compound  system  theory  remark  result
4-atom Mo cluster on the bare ZrN(100) surface  lowest-energy geometry found, no chemical reaction with the support  PBEsol  the same calculation in r2SCAN+rVV10 missed its lab check  binding energy per atom relative to isolated adatoms (positive = bound) 1.65 eV; energy required to detach a single atom from the cluster onto the bare surface as an isolated adatom 3.03 eV; formation energy per atom relative to the bulk metal 1.85 eV; E_b = (E_slab + n E_atom − E_cluster/slab)/n 5.27 eV; reaction energy for dissociation into adsorbed fragments of 2 and 2 atoms 2.70 eV
cluster of 5 Au atoms on the clean W termination of WC(0001)  lowest-energy geometry found, no chemical reaction with the support  r²SCAN+rVV10  this method missed its lab check; a larger cell may hold a lower, longer shape  binding energy per atom relative to isolated adatoms (positive = bound) 0.02 eV; energy required to detach a single atom from the cluster onto the bare surface as an isolated adatom 0.06 eV; formation energy per atom relative to the bulk metal -0.36 eV; E_b = (E_slab + n E_atom − E_cluster/slab)/n 4.18 eV; reaction energy for dissociation into adsorbed fragments of 3 and 2 atoms 0.25 eV
a 6-atom Rh cluster on bare TiN(111), ending in Ti  lowest form found, unreacted with the surface  PBEsol  the same calculation in r2SCAN+rVV10 missed its lab check; includes a change of the slab's own moment; a larger cell may hold a lower, longer shape; the slab's magnetism may be an artefact  binding energy per atom relative to isolated adatoms (positive = bound) 0.14 eV; energy required to detach a single atom from the cluster onto the bare surface as an isolated adatom 0.30 eV
2-atom palladium cluster on the (111) surface of copper  lowest-energy geometry found, no chemical reaction with the support  r²SCAN+rVV10  this method missed its lab check  binding energy per atom relative to isolated adatoms (positive = bound) 0.18 eV; energy required to detach a single atom from the cluster onto the bare surface as an isolated adatom 0.37 eV; E_b = (E_slab + n E_atom − E_cluster/slab)/n 3.73 eV